Mg<sub>3</sub>Zn<sub>4</sub>O<sub>7</sub> [R3m], R3m order with 14% unlike pairs by PBEsol => relative energy vs. the R3m ordering with 29% heteroatomic pairs 3.376 meV/atom